Computed values

compound, space group, case, method, remark, result
gaseous VO2Br, -, name: bromodioxovanadium, PBE0-D3(BJ)//ωB97X-D3(BJ), not checked against measurements; the double hybrid and the other functionals disagree, anion vertical detachment energy 3.44 eV
non-crystalline In-Ga oxide of metal composition In:Ga = 1:1, -, "Ga atom (bonded to 4 O; 3.72 Å from the defect) at an O vacancy (charge +2; the missing O was bonded to 2 In and 1 Ga; nearest metals In at 2.2 Å, In at 2.4 Å, Ga at 2.8 Å, Ga at 3.1 Å and Ga at 3.4 Å)", HSE06 on r²SCAN geometries, such values missed their lab check; a learned potential made the glass; includes a lasting rearrangement of the glass, quadrupole coupling C_Q of ⁷¹Ga 19.5 MHz
chlorine abstraction from CpTiCl3* by AlH(CH3)2* yielding CpTiCl2* and AlH(CH3)2Cl* on the Al-terminated (110) surface of Al3Ti, -, -, rev-vdW-DF2, this method puts whole depositions too far uphill, reaction energy (each species adsorbed separately) -0.98 eV
amorphous phase of In-Ga-Zn-O with 2:2:1 cation stoichiometry, -, "Ga atom (bonded to 4 O; 2.27 Å from the defect) at interstitial H (charge +1; as a hydroxyl; nearest metals Ga at 2.3 Å, Ga at 2.3 Å, Zn at 2.4 Å, Zn at 2.5 Å and In at 2.6 Å)", r2SCAN, "not checked against measurements; a learned potential made the glass; includes a lasting rearrangement of the glass; without the cell's charged background, about 0.2 eV higher per unit of positive charge; with the core hole its sign may differ", initial-state Ga 1s binding-energy shift (relative to its element's mean in the defect-free film) 0.34 eV; initial-state Ga 1s binding-energy shift (relative to the same atom without the defect) 0.10 eV
zircon-type HfSiO4, -, "nearest-neighbor V_{O}–H_{i} pair, charge -2, spin 1/2, about C1 symmetry, nucleus: Si with 4 O at 1.58 to 1.64 Å, 3.23 Å from the atom with the most spin", HSE06, -, net spin on the atom (in its Voronoi cell) 0.005 electrons; net s spin on the atom (in its PAW sphere) 0.001 electrons; net p spin on the atom (in its PAW sphere) 0.002 electrons; net d spin on the atom (in its PAW sphere) 0.001 electrons
Cl occupying the oxygen site in a-In2O3, -, "EF = EC, relative to ½Cl2 and ½O2, O site with In neighbors at 2.06, 2.13, 2.21 and 2.44 Å in the pristine host", HISS, a learned potential made the glass; not checked against measurements; one site in one model, formation energy (charge +1) 1.74 eV
InF3(01-12), -, "reaction InI2* + F* + SiI4(g) → InI3* + SiFI3(g) at a top In atom (originally bonded to 6 F), 1.17 nm² cell", ωB97M-V//r²SCAN+rVV10, not checked against measurements; a state may be metastable, reaction energy of the ligand's uptake -0.52 eV
bare RuAl(110), -, "C atom (bonded to 3 F, and to Ru of the surface) of intact adsorbed CF3, coverage 1.00 per nm²", PBEsol ΔSCF on r²SCAN+rVV10 geometries, "its lab check passed, but had no case like this; at best metastable, as a reacted form is lower", "core-level C 1s binding energy (from the Fermi level, calibrated to one measured line) 289.25 eV"
B2H6 adsorbed on bare β-Ga2O3(010), -, "coverage 0.73 per nm², reacted: split into B2H5 (on O) and H (on Ga), 1 B-H bond opened", RPBE-D3//r²SCAN+rVV10, "not checked against measurements; the surface is metastable, as it has a lower form; other products may be lower", reactive adsorption energy from the gas (negative if exothermic) -2.44 eV
Cu, Fm-3m, "randomly placed P atoms on Cu sites, 2.9 per 100 lattice sites", PBEsol, -, shortest distance from P to the nearest P 2.93 Å; shortest distance from P to the nearest Cu 2.34 Å; shortest distance from Cu to the nearest Cu 2.46 Å
gas-phase dissociative ionization e⁻ + AcOMe → CH3CO⁺ + OCH3 + 2 e⁻, -, parent molecule: methyl acetate, r²SCAN-D4//ωB97X-D3(BJ), -, thermochemical threshold energy at 0 K 11.08 eV
methylated a-SiO2 (SiOCH model) with 2.8 Si-CH3 and 1.4 OH per nm², -, "reaction O-H* + Ru(C6H6)(chd) → O-Ru(C6H6)(chd·H)* (Ru(C6H6)(chd) = (benzene)(1,3-cyclohexadiene)ruthenium), surface cell area 1.45 nm², p = 10 Pa", transition-state theory on HSE06-D3(BJ)//r²SCAN+rVV10, "r2SCAN+rVV10 missed its lab check on sticking probabilities; a lower path may exist; one patch of a glass that a learned potential made; the product can fall back, so it assumes a further step that takes 1 s; the slab may have a lower form", "log10 of the net rate per site in s⁻¹, ignoring competing reactions (150 °C) -8.9; log10 of the net rate per site in s⁻¹, ignoring competing reactions (250 °C) -10.2; log10 of the net rate per site in s⁻¹, ignoring competing reactions (350 °C) -11.1; log10 of the net rate per site in s⁻¹, ignoring competing reactions (450 °C) -11.7"
Ni2TiSn, Fm-3m, r2SCAN structure, LAK, the lattice has imaginary phonons at 295 K in one or more functionals, mean Fermi velocity 3.70 ×10⁵ m/s
Hf–O bond cleavage by HCl in the hafnium silicate cluster model Hf(OH)3-OSi(OH)3 in aqueous solution, -, "3 more waters included explicitly, 1 mol dm⁻³ etchant with its components already associated, metal first takes up the new ligand", ωB97M-V/C-PCM//B3LYP-D4, "this method missed its lab check; includes the metal's uptake of water; the metal may hold too few waters; forms with a further bridge, which can be much lower, were left out", "Gibbs energy of the reactant complex relative to the separated reactants (25 °C) -106.6 kJ/mol; Gibbs energy of the first transition state relative to the separated reactants (Hf-Cl forms, 25 °C) -61.9 kJ/mol; Gibbs energy of the first intermediate relative to the separated reactants (with the bond whole and a new group other than water on the metal, 25 °C) -110.2 kJ/mol; Gibbs energy of the second transition state relative to the separated reactants (2 H transfers, 25 °C) -61.4 kJ/mol; Gibbs energy of the second intermediate relative to the separated reactants (with the bond whole and a new group other than water on the metal, 25 °C) -74.1 kJ/mol; Gibbs energy of the product complex relative to the separated reactants (25 °C) -87.2 kJ/mol"
Si3Ge (P-4m2) with P on 2.08% of the Si sites (7.5×10²⁰ cm⁻³), -, "ordered alloy, periodic array of neutral dopants, site beside 4 Si, at the undoped r2SCAN lattice, site symmetry -42m, no spin-orbit coupling", LAK on r²SCAN geometries, "the same calculation in HSE06 missed its lab check; another form is close in energy, and other methods may prefer it", optical effective mass along c (undoped host with as many electrons in rigid bands) 0.439 m_e; optical effective mass perpendicular to c (undoped host with as many electrons in rigid bands) 0.465 m_e
low-density amorphous structure of InGaZnO4 at 5.53 grams per cubic centimetre, -, "Zn atom (bonded to 4 O at 1.94 to 2.04 Å) (the 3rd highest in coupling of 3 such), non-defective cell, melt-quench realization 1", LAK on r²SCAN geometries, such values missed their lab check; a learned potential made the glass, quadrupole coupling C_Q of ⁶⁷Zn -23.9 MHz
Ge + La system (two neutral atoms in free space), -, "lowest potential curve found, separated-atom asymptote set to zero", scalar-relativistic LDA, not checked against measurements, interaction energy (2.2 Å apart) -2.906 eV; interaction energy (2.4 Å apart) -3.581 eV
gas-phase DI process e⁻ + SnCl3(NiPr2) → 2e⁻ + SnCl3⁺ + NiPr2, -, -, PBE0-D3(BJ)//ωB97X-D3(BJ), not checked against measurements, thermochemical threshold energy at 0 K 11.07 eV
"polar orthorhombic (Pca21) HfO2 with Y on 6.25% of the cation sites, compensating vacancies on 1.56% of the O sites and uncompensated vacancies on 3.12% of the O sites", -, "stress-free, one quasi-random Hf30Y2O61 cell, uniform polarization reversal with oxygen crossing the cation planes, through Pbcm", r²SCAN+rVV10, an electronic state is unsure, volume per cation site (at the transition state) 32.36 Å³; calculated band gap (at the transition state) 0.76 eV
O-vacancy defect near the interface of an amorphous Al2O3 film on amorphous InGa3Zn2O8, -, "1.6 Å deep in the a-InGa3Zn2O8 layer measured from interface 2, bonded to 1 Ga and 2 Zn", HSE06, one site in one model; a metastable level; the glass itself may hold the carrier; this method missed its lab check; includes rebonding, vertical level above valence band of amorphous InGa3Zn2O8 (charge +1 to 0) 3.49 eV; relaxation energy after the vertical transition (charge +1 to 0) 0.91 eV; vertical level above valence band of amorphous InGa3Zn2O8 (charge 0 to +1) 0.99 eV; relaxation energy after the vertical transition (charge 0 to +1) 1.59 eV; mass-weighted displacement ΔQ between the charge states (+1/0) 7.0 amu^½ Å
amorphous phase of In-Ga-Zn-O with 4:2:3 cation stoichiometry, -, "In atom (with a share of the trapped electrons; neighbours O at 2.13, 2.23, 2.26, 2.26 and 2.31 Å; nearest metal In at 2.75 Å; 2.09 Å from the defect) at an O vacancy holding one H (charge -1; as H on metal; the missing O was bonded to 3 In; nearest metals In at 1.4 Å, In at 2.1 Å, In at 2.3 Å, Zn at 2.9 Å and Zn at 3.3 Å)", r²SCAN ΔSCF, "not checked against measurements; a learned potential made the glass; it may ionize in a larger cell; metals trap two of the electrons, and in HSE06 such forms are almost never as stable as charge +1; without the cell's charged background, about 0.2 eV higher per unit of positive charge", core-level In 3d binding-energy shift (relative to its element's mean in the defect-free film) -0.76 eV
"C-segregated Ru(0001)/TaN(0001) coincidence interface, with TaN in the WC prototype and N-terminated", -, "A = 1.01 nm² per solute, coincidence lattice of 16:13 surface meshes, azimuthal rotation 13.9°, TaN strained by 2.2% and 2.2%", PBEsol, "the same calculation in r2SCAN missed its lab check; an idealized interface, with no sites tried inside the TaN; the fracture surfaces are metastable", Rice-Wang change in the work of separation per solute atom (negative if embrittling) (solute on the Ru fracture surface) -0.97 eV
MgO, Fm-3m, "O knock-on, E_PKA = 35.7 eV, one run, T = 0 K, 184 atoms, CN = 6 (Mg), initial velocity along [0.59 -0.85 -1], 46° off the PKA→bonded neighbor vector, impact parameter b = 0.8 Å to Mg 3.5 Å ahead", HSE06 on r²SCAN geometries, not checked against measurements, energy stored in the relaxed damage 9.67 eV
Al adatom on the Al/Sc-terminated (100) surface of Cu3Au-type Al3Sc, -, ideal surface with the energetically preferred termination, r²SCAN + transition-state theory with r²SCAN vibrations, this method missed its lab check on pure metals' adatoms, log10 of the defect's own diffusion coefficient in cm²/s at 300 °C -3.2; log10 of the surface mass-transport diffusivity δD in cm³/s at 100 °C (stoichiometric crystal) -28.6; log10 of the surface mass-transport diffusivity δD in cm³/s at 300 °C (stoichiometric crystal) -21.6; log10 of the surface mass-transport diffusivity δD in cm³/s at 400 °C (stoichiometric crystal) -19.7
Σ7 (321)[-111] symmetric tilt grain boundary in fcc Al, -, -, LAK + Landauer transport, the same calculation in r2SCAN missed its lab check, specific resistance 0.390 fΩ m²; mean electron reflection probability 34.9 %; Landauer conductance per area 0.8932 ×10¹⁵ S/m²
electron-induced dipolar dissociation of gaseous SbH2(NCO) into H⁻ and SbH(NCO)⁺, -, -, CCSD(T)//ωB97X-D3(BJ), not checked against measurements, thermochemical threshold energy at 0 K 10.22 eV
the aqueous cleavage of the Si-N bond of Si(NHSiH3)(NH2)2-NH2 (a cluster model of silicon nitride) by water (helped by H3PO4), -, "3 further explicit waters, etchant at 1 mol/L, an alternative to the lowest path found, associative path", LC-ωPBE-D3(BJ)/SMD//B3LYP-D4, this method missed its lab check; ωB97M-V's Si-N barriers are far below those from measured etch rates, Gibbs energy barrier at 25 °C (largest rise from the reactants or any minimum reached first) 33.5 kJ/mol
fcc Cu(111) / ~5 Å melt-quenched TaN / fcc Cu(111) junction, -, "energy minimum of 3 small configurations, bottom-up stacking, close-packed rows parallel, lead orientations aligned", LAK + Landauer transport, the same calculation in r2SCAN missed its lab check on sharp joins of pure metals; a learned potential made the glass; the film has reacted with the leads, specific resistance 2.16 fΩ m²; mean electron reflection probability 70.7 %; Landauer conductance per area 0.3270 ×10¹⁵ S/m²
the Σ3 (11-1)/(-1-15)[1-10] asymmetric tilt grain boundary in fcc Au, -, -, r2SCAN, not checked against measurements, work of cleaving the perfect crystal on the boundary's planes 1.98 J/m²
Re, P63/mmc, "H trapped at a vacancy, H next to 3 Re, including the vacancy's formation, H taken from H2 gas", RPBE on rescaled r²SCAN geometries, not checked against measurements, solution energy (without zero-point energy) 2.97 eV; solution energy (with zero-point energy from r2SCAN) 3.04 eV
clean p(2×2) Si(100) with tilted (buckled) surface dimers and adsorbed CF3COOH, -, "intact molecule, surface coverage 0.85 nm^-2", rev-vdW-DF2//r²SCAN+rVV10, "the same calculation in r2SCAN+rVV10 missed its lab check; at best metastable, as a reacted form is lower in r2SCAN+rVV10", adsorption energy (negative if bound) -1.79 eV
diffusion of the Mo self-interstitial along the (112)[1-10] symmetric tilt grain boundary in C11b MoSi2, -, -, r2SCAN, not checked against measurements, migration barrier (along [1-10]) 2.31 eV